Formula & Space group & System & Functional & Remark & Result \\
\hline
NiAs-type NiTe & P63/mmc & -0.5% biaxial strain in the (0001) plane & r2SCAN & without LO-TO splitting & highest zone-center phonon 189 cm-1 \\
ordered PdSe1.5S0.5 & P2_1 & under biaxial strain of +0.75% in the (001) plane & rev-vdW-DF2 & doubtful & energy relative to the unstrained cell 0.954 meV/atom \\